With HSE06 on r2SCAN geometries, we obtain for an In atom (bonded to 5 O; to 6 O without the defect; 2.48 Å from the defect) at an O vacancy holding two H (charge 0; as two H on metals; the missing O was bonded to 2 In and 1 Ga; nearest metals Ga at 1.9 Å, In at 2.0 Å, In at 2.5 Å, Zn at 3.1 Å and Ga at 3.4 Å) in amorphous InGaZnO4 (cooled at 3 K/ps) (remark: such values missed their lab check, which had only other elements; a learned potential made the glass; the sign means little, as η is near 1) a ¹¹⁵In C_Q of -321 MHz.